First-principles data

PBE run on Ce2Fe9Al8 (R-3m) finished: magnetic moment = 0.83 μB/atom
HSE06 run on BaSi3P2S4 (C2/c, no. 15) finished: theoretical band gap = 3.01 eV
r2SCAN run on Ba2Mg15Pd2 (R-3m, no. 166) finished: density = 3.00 g/cm³, energy above competing phases = 121 meV/atom, cohesive energy = 2.10 eV/atom, states at Fermi level = 0.45 per eV per atom
r2SCAN+rVV10 run on Mg3SbN (Pm-3m) finished: volume = 16.3 Å³/atom
r2SCAN run on In2IrO6 (P42/mnm, no. 136) finished: volume = 12.3 Å³/atom
r2SCAN+rVV10 run on K2Cu2HfS4 (C222, no. 21) finished: volume = 22.4 Å³/atom
HSE06 run on Cd3SeS2I4 (Pm, no. 6) finished: theoretical least direct gap = 2.31 eV, density = 3.79 g/cm³, energy above competing phases = 52 meV/atom
r2SCAN run on Pa2Au2In (P4/mbm) finished: bulk modulus = 107 GPa